DFT results

Crystal; Symmetry; System; Theory; Remark; E_surf [J m-2]
F6Pb2Sr(110) surface; #71; 10.1 Å thick; HSE06; -; 0.3
CaScTiPt2; I-4m2; (100) surface, 10.9 Å film; HISS; doubtful: it includes the strain energy of another functional's geometry; 1.4
CsPSSe2(110) surface; #71; 5.7 Å thick; HSE06; -; 0.1
ZnTa2O6; P42/mnm; (100) surface, 9.5 Å film; HSE06; -; 0.9
Au3Sn2(100) surface; #43; 8.6 Å thick; r²SCAN; -; 0.5
foordite Nb2O6Sn(001) surface; -; 5.6 Å thick; PET-OMAD-S (machine-learned potential); doubtful: the cells may differ in a second way, such as a distortion that only some of them made, so their differences needn't come from the stated change; 0.4
Zn2HfO4; Pbam; (010) surface, 4.8 Å film; LDA; doubtful: it includes the strain energy of another functional's geometry; 0.6
Mg2S5Zn3(100) surface; #119; 3.9 Å thick; r²SCAN+D3(BJ); -; 0.6
BBaRh(101) surface; #129; 10.8 Å thick; r²SCAN+SOC; doubtful: it includes the strain energy of another functional's geometry; 0.9
CsPdBr3; C2/m; (010) surface, 5.4 Å film; r²SCAN; -; 0.1
Pd2Ta(100) surface; #71; 4.3 Å thick; mBEEF; doubtful: it includes the strain energy of another functional's geometry; 2.2
NiPd5(110) surface; #123; 5.8 Å thick; HSE06; doubtful: it includes the strain energy of another functional's geometry; 1.4
MgSe2TeZn2(010) surface; #8; 4.2 Å thick; PBEsol; -; 0.3
O4TaY(110) surface; #31; 9.7 Å thick; HSE06; doubtful: the cells may differ in a second way, such as a distortion that only some of them made, so their differences needn't come from the stated change; 0.6
CaPtGa; P-6m2; (11-20) surface, 10.7 Å film; optB86b-vdW; doubtful: it includes the strain energy of another functional's geometry; 1.2
Ca5Mg4Y(110) surface; #123; 5.5 Å thick; LDA; doubtful: it includes the strain energy of another functional's geometry; 0.7